Simulation summary

When PtCuZn3 (C2/c) is calculated with r2SCAN, the reflectivity at 450 nm is 52 %, the reflectivity at 550 nm is 61 %, the reflectivity at 633 nm is 70 % and the reflectivity at 650 nm is 72 %.

We ran r2SCAN on W2CoRh (I4/mmm) and found that its reflectivity at 450 nm is 60 %, its reflectivity at 550 nm is 63 %, its reflectivity at 633 nm is 64 % and its reflectivity at 650 nm is 64 %.

When CaY4Pd5 (P4/mmm) is calculated with r2SCAN, the reflectivity at 450 nm is 36 %, the reflectivity at 550 nm is 52 %, the reflectivity at 633 nm is 64 % and the reflectivity at 650 nm is 65 %.

We ran r2SCAN on Mg7IrPt2 (P3m1) and found that its reflectivity at 450 nm is 62 %, its reflectivity at 550 nm is 67 %, its reflectivity at 633 nm is 68 % and its reflectivity at 650 nm is 68 %.

When NpRh3H (Pm-3m) is calculated with r2SCAN, the reflectivity at 450 nm is 42 %, the reflectivity at 550 nm is 43 %, the reflectivity at 633 nm is 49 % and the reflectivity at 650 nm is 50 %.

When Ta11Ru (Immm) is calculated with r2SCAN, the reflectivity at 450 nm is 51 %, the reflectivity at 550 nm is 52 %, the reflectivity at 633 nm is 55 % and the reflectivity at 650 nm is 56 %.

We ran r2SCAN on La2Ag4In5 (Immm) and found that its reflectivity at 450 nm is 53 %, its reflectivity at 550 nm is 63 %, its reflectivity at 633 nm is 64 % and its reflectivity at 650 nm is 63 %.

When Sr2MgSn8 (P4/mmm) is calculated with r2SCAN, the reflectivity at 450 nm is 76 %, the reflectivity at 550 nm is 80 %, the reflectivity at 633 nm is 81 % and the reflectivity at 650 nm is 81 %.

We ran r2SCAN+rVV10 on Th3P4-type Nd3Se4 and found that its reflectivity at 450 nm is 31 %, its reflectivity at 550 nm is 20 %, its reflectivity at 633 nm is 19 % and its reflectivity at 650 nm is 19 %.

When CaY (P-3m1) is calculated with r2SCAN, the reflectivity at 450 nm is 58 %, the reflectivity at 550 nm is 57 %, the reflectivity at 633 nm is 57 % and the reflectivity at 650 nm is 58 %.

We ran r2SCAN on Eu2AgSi3 (Fddd) and found that its reflectivity at 450 nm is 44 %, its reflectivity at 550 nm is 42 %, its reflectivity at 633 nm is 39 % and its reflectivity at 650 nm is 38 %.

We ran r2SCAN on Y4Rh3Ge (Pmm2) and found that its reflectivity at 450 nm is 54 %, its reflectivity at 550 nm is 56 %, its reflectivity at 633 nm is 58 % and its reflectivity at 650 nm is 58 %.